CrSmTeO6 [P-31c]
functional: r2SCAN+U shifted to the HSE06 gap
remark: 4f levels left out
onset of direct absorption at 10 per μm: 6.24 eV

BaLi2As2 [I4/mmm]
functional: r2SCAN shifted to the HSE06 gap
onset of direct absorption at 10 per μm: 1.86 eV

KBi3O4I2 [Amm2]
functional: r2SCAN shifted to the HSE06 gap
onset of direct absorption at 10 per μm: 3.70 eV

IrZnBa3O6 [C2/c]
functional: r2SCAN shifted to the HSE06 gap
onset of direct absorption at 10 per μm: 2.00 eV
direct absorption at 589 nm: 18 per μm

Na2S5 (sodium pentasulfide) [Pba2]
functional: r2SCAN shifted to the HSE06 gap
onset of direct absorption at 10 per μm: 3.48 eV

Mn2NiO8 [P-3]
functional: r2SCAN+U+rVV10 shifted to the HSE06 gap
onset of direct absorption at 10 per μm: 2.74 eV

C23H12OS2 [C2]
functional: r2SCAN+rVV10 shifted to the HSE06 gap
onset of direct absorption at 10 per μm: 1.44 eV

Ca3CoN3 [Cmcm]
functional: r2SCAN shifted to the HSE06 gap
onset of direct absorption at 10 per μm: 2.05 eV